DFT results

formula	space group	case	method	remark	result
Mg₃WO₆	R3̄	temperature: 300, mass of: Mg, mass: 54.9	Boltzmann equation in r2SCAN+U, with Mg's mass set to 54.9	-	interband tunnelling share of the lattice thermal conductivity at 300 K (Boltzmann equation, r²SCAN+U, modified mass for one element) 20.74 %; 4ph share of the total scattering rate of heat-carrying phonons at 300 K (r2SCAN+U phonon BTE, mass substitution on one element) 7.5 %; phonon mean free path at 50% cumulative lattice thermal conductivity at 300 K (BTE, r2SCAN+U, one element's mass changed) 27.6 nm; lattice thermal conductivity along the a axis at 300 K from the Boltzmann transport equation using r²SCAN+U, with the mass of one element altered 3.31 W m⁻¹ K⁻¹; lattice thermal conductivity along the b axis at 300 K (BTE, r2SCAN+U) with the atomic mass of one element modified 3.31 W m⁻¹ K⁻¹; phonon thermal conductivity in the c direction at 300 K from the BTE with r2SCAN+U force constants and an artificial mass for one element 2.92 W m⁻¹ K⁻¹
Zr₅Ni₄Al	P4/m	-	G₀W₀@r2SCAN	-	τ_e at 2 eV (G₀W₀) 5.1 fs; hot-electron inelastic mean free path at 2 eV calculated with G0W0 1.2 nm; hot-electron inelastic mean free path at 5 eV calculated with G0W0 0.4 nm; G0W0 hole lifetime at 2 eV 7.3 fs; hole λ_inel (2 eV, G₀W₀) 0.7 nm
GdCuO₂	R3̄m	-	r2SCAN+U	-	shear modulus G 32 GPa; elastic modulus 89 GPa
Si₂Se	Cmce	temperature: 300, grain: 20	r2SCAN	without scattering by electrons	largest principal value of the r2SCAN BTE lattice thermal conductivity tensor at 300 K 17.11 W m⁻¹ K⁻¹; κ_L (avg., isotopically pure, 300 K, r2SCAN-BTE) 11.57 W m⁻¹ K⁻¹; a-axis lattice thermal conductivity at 300 K (r2SCAN, phonon BTE) 7.82 W m⁻¹ K⁻¹; phonon thermal conductivity along b at 300 K from r²SCAN Boltzmann transport calculations 8.16 W m⁻¹ K⁻¹; c-axis lattice thermal conductivity at 300 K from the Boltzmann transport equation with r2SCAN 17.11 W m⁻¹ K⁻¹
Hf₃AlC	Cmcm	-	r2SCAN	-	cell volume per atom 17.3 Å^3/atom
Janus SnSeS	-	-	r2SCAN+rVV10	-	D_calc 5.15 g/cm3; signed distance to the hull of all other phases (positive above) 14 meV per atom; atomisation energy per atom 3.55 eV per atom
Sr₃GaN₃	P6₃/m	-	DD-r2SCANH with spin-orbit coupling	-	E_g^dir − E_g (DD-r2SCANH) 0.10 eV
NaGd₂Se₃	Immm	-	r2SCAN	-	ΔE_f -1.97 eV per atom